Simulation summary

[HSE06 on r2SCAN geometries] amorphous InGaZnO4, O atom (bonded to 2 In and 1 Ga; to 2 In and 2 Ga without the defect; 3.30 Å from the defect) at an O vacancy holding two H (charge 0; as two H on metals; the missing O was bonded to 1 Ga and 3 Zn; nearest metals Zn at 1.7 Å, Zn at 1.9 Å, Zn at 2.5 Å, Ga at 3.1 Å and In at 3.4 Å) (remark: such values missed their lab check; a learned potential made the glass): nuclear quadrupole coupling constant C_Q of ¹⁷O = 4.67 MHz